1. a-In-Ga-O (In:Ga = 3:1) containing an O_i defect, mean over 3 sites with 4 In around the defect's anion: HSE06 hybrid DFT (remark: a learned potential made the glass; not checked against measurements; it may sooner change its charge at some sites; a lower hop is often missed) lowest single-hop barrier (charge -2, the spare oxide ion moves on) 1.14 eV
2. isolated Mo adatom on 2 ML of pseudomorphic W on Ru(0001): RPBE (remark: the same calculation in r2SCAN+rVV10 missed its lab check on metal adatoms; probably depends on the cell's size; the added element's arrangement is assumed) adsorption energy from the free atom (negative if bound) -4.823 eV
3. wurtzite AlN, missing Al atom neighboring Hf replacing Al, charge 0, spin 1, about Cs symmetry, nucleus: N with 4 Al at 1.89 to 1.90 Å, 2.9 Å from the atom with the most spin, mean of 2 alike: HSE06 hybrid DFT principal ¹⁴N hyperfine value (smallest in size) 0.91 MHz, principal ¹⁴N hyperfine value (middle in size) 0.92 MHz, principal ¹⁴N hyperfine value (largest in size) 4.25 MHz, core-polarization part of the isotropic ¹⁴N hyperfine coupling -1.01 MHz
4. amorphous In-Ga-Zn-O (In:Ga:Zn = 2:3:1), O atom (bonded to 3 In and 1 Zn; 3.23 Å from the defect) at an O vacancy (charge +2; the missing O was bonded to 1 In and 2 Ga; nearest metals Ga at 1.9 Å, In at 2.0 Å, Ga at 2.2 Å, In at 2.9 Å and Ga at 3.6 Å): LAK on r²SCAN geometries (remark: such values missed their lab check; a learned potential made the glass; includes a lasting rearrangement of the glass; the sign means little, as η is near 1) quadrupole coupling C_Q of ¹⁷O 1.37 MHz
5. hexagonal La2O3 (P-3m1), Rh on La's site: HSE06 hybrid DFT (remark: a further charge may be stable) highest stable charge 4 e
6. Si(100)(2×1) with two H atoms per dimer (one on each Si), etch step (*Si)2(*SiH)CH + F2(g) → (*Si)(*SiH)CHF + *SiF (F2 breaking the C-Si back bond; C in place of the reacting Si atom), 1.18 nm² cell: r²SCAN+rVV10 (remark: not checked against measurements) reaction energy (from the separated reactants to the product) -4.95 eV, reaction energy (from the separated reactants to the product, at the best site found) -5.20 eV
7. monoclinic HfO$_{2}$ (P2$_{1}$/c), W replacing Hf neighboring S replacing O, charge +1, spin 1/2, on the O site with 4 Hf at a mean 2.20 Å, about C1 symmetry, nucleus: S with 1 W at 2.27 Å and 3 Hf at 2.44 to 2.50 Å, part of the defect, 2.27 Å from the atom with the most spin: HSE06 hybrid DFT quadrupole coupling eQVzz/h of ³³S -9.59 MHz, field-gradient asymmetry η 0.43, net spin on the atom (in its Voronoi cell) 0.032 electrons, net s spin on the atom (in its PAW sphere) -0.002 electrons, net p spin on the atom (in its PAW sphere) -0.001 electrons, net d spin on the atom (in its PAW sphere) 0.010 electrons
8. zircon-type ZrSiO$_{4}$, missing O atom neighboring Y replacing Zr, in its lowest form at each charge: r2SCAN meta-GGA (remark: not checked against measurements) transition level above valence band (+1/-1) 2.77 eV, pressure coefficient of the transition level's height above the valence band (+1/-1) -10 meV/GPa, pressure coefficient of the transition level's depth below the conduction band (+1/-1) 38 meV/GPa
9. SiMe3(NMe2) adsorbed on GaN(0001), with H on three in four of the top Ga atoms, coverage 0.95 per nm², intact: ωB97M-V//r²SCAN+rVV10 (remark: not checked against measurements; the slab has an unscreened polarization field) adsorption energy (negative if bound) -1.13 eV
10. the aqueous equilibrium [Pb(C6H5O7)(H2O)2]⁻ ⇌ [Pb(C6H4O7)(H2O)]²⁻ + H2O + H⁺, ligand, in any protonation state: citrate: r²SCAN-D4/SMD//B3LYP-D4 with 12 explicit outer waters (remark: the same calculation in ωB97M-V/SMD missed its lab check; the method's mean absolute error on like measurements is 2.6 log units) pKa at 25 °C 5.8
11. amorphous gallium zinc oxide with an atomic Ga:Zn ratio of 1:5, Zn atom (bonded to 3 O; to 4 O without the defect; 2.44 Å from the defect) at an O vacancy (charge 0; the missing O was bonded to 1 Ga and 3 Zn; nearest metals Zn at 1.6 Å, Ga at 1.6 Å, Zn at 2.4 Å, Zn at 2.4 Å and Ga at 3.2 Å): r2SCAN meta-GGA (remark: such values missed their lab check; a learned potential made the glass) quadrupole coupling C_Q of ⁶⁷Zn 46.3 MHz, field-gradient asymmetry η 0.26
12. a bilayer of MoSSe (S-Mo-Se from the bottom) on MoSSe (Se-Mo-S from the bottom) sliding from AbA BcB to AbA CaC stacking, at -4% biaxial strain, sites lettered from the bottom, anions in capitals: DFT-LDA (remark: not checked against measurements; the LDA lacks long-range dispersion) interlayer binding energy 12.65 meV/Å²
13. Al (Fm$\bar{3}$m), bound vacancy–helium pair, He next to 12 Al: r²SCAN+rVV10 on rescaled r²SCAN geometries (remark: not checked against measurements) binding energy of interstitial He to the vacancy (positive if they attract, without zero-point energy) 2.71 eV, binding energy of interstitial He to the vacancy (positive if they attract, with zero-point energy from r2SCAN) 2.72 eV
14. aqueous [VF(OH)$_{3}$(H$_{2}$O)]⁻ ion, trigonal bipyramidal, triplet: B3LYP-D4/C-PCM with no outer waters bond length from V to F 1.962 Å, bond length from V to hydroxide 1.896 Å, bond length from V to water 2.202 Å
15. clean (111) facet of bixbyite-structured In$_{2}$O$_{3}$, surface In atom (bonded to 5 O, and to F of the adsorbate; 1.2 Å below the adsorbate-free surface's top heavy atom; one of 4 alike) beside reacted MoF6 (split into F5MoO (with O from the slab, on In) and F (on In)), coverage 0.56 per nm²: r²SCAN on r²SCAN+rVV10 geometries (remark: other products may be lower) Bader charge of In (ground state) 1.95 e, Bader charge of In (with the core hole, counting its charge) 2.39 e, range of the initial-state In 3d5/2 shifts over the like atoms (highest less lowest) 0.37 eV
16. amorphous In-Ga oxide (In:Ga = 1:2), O atom (bonded to 1 In and 2 Ga; 2.61 Å from the defect) at an O vacancy holding one H (charge +1; as H on metal; the missing O was bonded to 1 In and 3 Ga; nearest metals Ga at 1.9 Å, Ga at 1.9 Å, Ga at 2.4 Å, In at 2.7 Å and Ga at 3.2 Å): LAK on r²SCAN geometries (remark: such values missed their lab check; a learned potential made the glass) quadrupole coupling C_Q of ¹⁷O 5.28 MHz
17. pristine Ir(111), band of the bend of CH bonded to two C, Ir and Pt (mixed with the C-C stretch of CH bonded to two C and Pt; wag of CH2 bonded to C and Ir; the 4th highest in wavenumber of 5 such; one mode per cell) at the reacting site after the step Pt(MeCp)Me3 → C9H15Pt* + H* (Pt(MeCp)Me3 dissociates at a C-H bond of the ring's methyl), 1.0 nm² cell: r²SCAN+rVV10 (remark: such values missed their lab check in r2SCAN+rVV10; the product may have lower forms) harmonic wavenumber 1017 cm-1
18. amorphous indium zinc oxide with an atomic In:Zn ratio of 2:1, O atom (bonded to 2 In and 2 Zn; 3.89 Å from the defect) at an O vacancy holding one H (charge +1; as H on metal; the missing O was bonded to 3 In and 1 Zn; nearest metals In at 2.1 Å, In at 2.2 Å, In at 2.5 Å, Zn at 2.7 Å and In at 3.6 Å): LAK on r²SCAN geometries (remark: such values missed their lab check; a learned potential made the glass; includes a lasting rearrangement of the glass) quadrupole coupling C_Q of ¹⁷O -1.03 MHz
19. (101) face of α-cristobalite (SiO$_{2}$) bearing 4.9 single silanols (≡Si–OH) per square nanometre, reaction O-Si(OEt)3* + OH → O-Si(OEt)2(OCHMe)* + H2O (hydrogen abstraction by a radical; following O-H* + Si(OEt)4 → O-Si(OEt)3* + EtOH; the grafted Si is bonded to one O of the surface), 1.63 nm² cell: HSE06-D3(BJ)//r²SCAN+rVV10 with a CCSD(T) cluster correction (remark: not checked against measurements) reaction energy (from the separated reactants to the separated products) -0.83 eV, reaction energy (from the separated reactants to the adsorbed products, before desorption) -1.45 eV, desorption energy of the gaseous product 0.62 eV
20. CH$_{3}$OH* → CH$_{2}$OH* + H* on Mo(110) already carrying 10.7 × 10¹⁴ O adatoms/cm², 1.12 nm² cell: r²SCAN+rVV10//rev-vdW-DF2 (remark: not checked against measurements; the layer rearranges into a lower form than its reference; the layer has a lower arrangement that the search missed) reaction energy (each species adsorbed separately) 0.12 eV
21. vapor-phase ligand metathesis of MoO$_{2}$F$_{2}$ with SiH(CH$_{3}$)$_{3}$ giving MoH(O)$_{2}$F and SiF(CH$_{3}$)$_{3}$: transition-state theory with Eckart tunneling on ωB97M-V//ωB97X-D3(BJ) (remark: not checked against measurements) log10 of the rate constant in cm³ molecule⁻¹ s⁻¹ (100 °C, high-pressure limit) -21.0, log10 of the rate constant in cm³ molecule⁻¹ s⁻¹ (200 °C, high-pressure limit) -19.7, log10 of the rate constant in cm³ molecule⁻¹ s⁻¹ (300 °C, high-pressure limit) -18.8, log10 of the rate constant in cm³ molecule⁻¹ s⁻¹ (400 °C, high-pressure limit) -18.2
22. an O vacancy with added N near the interface of amorphous Al2O3 on amorphous InGa3Zn2O8, 0.7 Å into the amorphous Al2O3 from interface 1: HISS (remark: one site in one model; a lower state of another sort isn't counted; a lower structure may be missing; includes a wider rearrangement of the stack; an unsure charge correction; not checked against measurements) binding energy (positive if bound) relative to a free N atom (Fermi level at mid-gap of amorphous InGa3Zn2O8) 1.63 eV
23. the aqueous cleavage of the Si-O bond of SiF3-OSiH3 (a cluster model of SiO2) by water, 4 further explicit waters, in pure water, associative path: ωB97M-V/SMD//B3LYP-D4 (remark: this method missed its lab check) gas-phase electronic part of the Gibbs energy barrier at 25 °C 5.4 kJ/mol, continuum solvation part of the Gibbs energy barrier at 25 °C -26.0 kJ/mol, zero-point part of the Gibbs energy barrier at 25 °C 3.8 kJ/mol, thermal enthalpy part of the Gibbs energy barrier at 25 °C 0.1 kJ/mol, entropic (-TΔS) part of the Gibbs energy barrier at 25 °C 49.2 kJ/mol
24. missing Ge atom close to the SiO$_{2}$/Ge(001) heterointerface, 0.8 Å into the Ge from interface 1, at a site bonded to 2 Ge + 2 O: r2SCAN meta-GGA (remark: one site in one model; one charge is only metastable; the defect moves or rebonds away from this site; a nearby site is lower; a lower state of another sort isn't counted; includes a wider rearrangement of the stack; not converged with the cell's size; the same calculation in HSE06 missed its lab check) transition level above valence band of Ge (-2/-3) 0.28 eV